Computed values

formula  symmetry  functional  remark  enthalpy of mixing ΔH_mix from the F4̄3m end members AgCuSb and AgCuBi [meV/atom]
Ag4Cu4Bi3Sb  P-43m  PBEsol+D3(BJ)  doubtful: it includes the strain energy of another functional's geometry  0.454